Calculated properties

We ran ωB97M-V//ωB97X-D3(BJ) on dissociative electron capture by gaseous IrO₂I to give IrOI⁻ and atomic oxygen (remark: not checked against measurements; unsure, as CCSD(T) disagrees; a ground state's spin is unsure) and found that its thermodynamic threshold energy at 0 K is 2.16 eV.
We ran PBE0-D3(BJ)//ωB97X-D3(BJ) on the gas-phase ion-pair formation e⁻ + MoO2(acac) → MoO(acac)⁺ + O⁻ + e⁻ (acac: acetylacetonato) (remark: not checked against measurements) and found that its thermodynamic threshold energy at 0 K is 11.42 eV.